Calculated properties

Q: What does r2SCAN give for SbSeBr (Pnma)?
A: The smallest direct gap of the r2SCAN band structure underlying the model is 1.78 eV.